First-principles data

We ran DFT-r2SCAN on trigonal barium hafnium manganese oxide (Ba3HfMn2O9) (space group No. 164) (+4.5% shear, axes [0001] and [11-20]) and found that its net magnetic moment is 0.0 μB/atom. We ran DFT-HSE06 on tetragonal ordered Mg0.5Cd0.5SnSb2 (space group No. 82) and found that its calculated smallest direct gap is 0.558 eV and its hole mass (harmonic mean over directions) is 0.095 m_e. When rhombohedral C6H18Cr2N12 (space group No. 148) (uniaxially strained by +1.6% along [1-100], zero transverse strain) is calculated with r2SCAN0, the largest spin moment on one atom is 2.743 μB. We ran DFT-r2SCAN on cubic TiCo5 intermetallic (space group No. 216) ((001) biaxial strain, ε = +2.25%) (remark: doubtful) and found that its volume is 12 Å³/atom.